Computed values

AgAuSiSSe2 in P21 by SOGGA11-X (remark: doubtful: the cells may differ in a second way, such as a distortion that only some of them made, so their differences needn't come from the stated change) → k at 589 nm 0.000
Ba3In2O6 in I4/mmm, -2.4% biaxial strain in the (001) plane by vdW-DF2 → k at 589 nm 0.149, 193 nm refractive index 1.833, k at 193 nm 1.075
Cd4ZnS5 in I-4m2, -2.4% biaxial strain in the (001) plane, other dimensions held by PBEsol (remark: doubtful) → k at 589 nm 0.254
monoclinic GeAsS3 in C2/m by r²SCAN+rVV10 (remark: doubtful) → k at 589 nm 0.165
trigonal Ca3Ga3Sn2VO14 in P321 by DD-r²SCANH (remark: doubtful) → k at 589 nm 0.000
trigonal BaHfAs2O8 in P-3m1, in the unit cell of BaHfP2O8 by SCAN → k at 589 nm 0.000
tetragonal Mo3Al2 in P4/mbm, under 10 GPa pressure by PBEsol (remark: doubtful: two programs disagree under PBEsol) → k at 589 nm 2.454
Ag3CuS2 in I41/a, -1.6% biaxial strain in the (001) plane by r2SCAN (remark: doubtful) → k at 589 nm 0.548
monoclinic SnCdSSe in P2/m, (001) plane strained biaxially by -1.6% by r2SCAN (remark: doubtful) → k at 589 nm 2.372
cubic Sr2HgGe in Fm-3m by HSEsol (remark: doubtful) → k at 589 nm 3.531, k at 193 nm 1.831
monoclinic In3PAsSb in Pm, -2.4% axial strain in the [100] direction by PBEsol (remark: doubtful) → k at 589 nm 1.481
tetragonal In4Al2Sb3As3 in P-4m2 by PBEsol (remark: doubtful) → k at 589 nm 1.310
orthorhombic Tl2GeClBr3 in Immm by r2SCAN (remark: doubtful) → k at 589 nm 0.215, 193 nm refractive index 1.349
Li4CdN2 in C2/m, -1.2% biaxial strain in the (0001) plane by MN15-L (remark: doubtful) → k at 589 nm 0.397
Ag4C4N4Te3S in Pm, +3% biaxial strain in the (001) plane by r2SCAN (remark: doubtful) → k at 589 nm 0.031
cubic W3Pb in Pm-3n by r2SCAN (remark: doubtful: two programs disagree under PBEsol) → k at 589 nm 3.106
orthorhombic Pb3CdSe4 in Amm2, under 1 GPa pressure by HSE06 (remark: doubtful) → k at 589 nm 0.998
TaAs in Pnma by PBEsol (remark: doubtful: two programs disagree under PBEsol) → k at 589 nm 2.210
orthorhombic InGa3PSb3 in Amm2, (100) plane strained biaxially by +1.5% by TASK (remark: doubtful) → k at 589 nm 0.835
Co2Pt in Cm by PBEsol (remark: doubtful) → k at 589 nm 4.658, k at 193 nm 1.552
O in P42/mnm, at 4 GPa by sX-LDA → k at 589 nm 0.000, k at 193 nm 0.000
orthorhombic PbS in Cmcm, under 2 GPa pressure by rev-vdW-DF2 (remark: doubtful) → k at 589 nm 1.350
tetragonal In3GaAs3Bi in P4/mmm by r2SCAN (remark: doubtful: two programs disagree under PBEsol) → k at 589 nm 4.692
orthorhombic CuCd2GaSe4 in Pmn21 by r2SCAN (remark: doubtful) → k at 589 nm 0.350
CdHg3MgSe5 in Imm2, at 4.5 GPa by r2SCAN (remark: doubtful) → k at 589 nm 0.441, 193 nm refractive index 2.188
tetragonal Ag2Bi2ZrO4Se2 in I4/mmm, +1.5% (001) biaxial strain, out-of-plane dimension fixed by PBEsol (remark: doubtful) → k at 589 nm 0.923
cubic CoNi7 in Fm-3m by PBEsol (remark: doubtful) → k at 589 nm 4.435
orthorhombic Ga4AlP2As3 in Imm2 by HSE06 (remark: doubtful) → k at 589 nm 0.006
tetragonal CaYPd4Si2P2 in P4mm, +3% axial strain in the [110] direction by r2SCAN (remark: doubtful) → k at 589 nm 2.381
Cu4Al in P213, +3% biaxial strain in the (001) plane by r2SCAN (remark: doubtful) → k at 589 nm 4.141
trigonal YLuN2 in P-3m1, under 8 GPa pressure by PBEsol (remark: doubtful) → k at 589 nm 1.132
monoclinic RbBrI6 in C2/m, in the unit cell of CsBrI6 by r2SCAN (remark: doubtful) → k at 589 nm 0.945